Calculated properties

One impact of a neutral 25 eV Ar atom on amorphous SiO2 with 4.1 Si-CH3 per nm² (incident along the normal, on a line that passes 0.98 Å from H 1.2 Å above the top and 1.54 Å from H 1.4 Å above the top, slab at 0 K) was studied in r2SCAN molecular dynamics (remark: not checked against measurements; one trajectory, not a mean; a learned potential made the glass), where its exit angle of the reflected Ar (from the normal) equals 41 degrees and its scattering angle of the reflected Ar (from its incident direction) equals 139 degrees.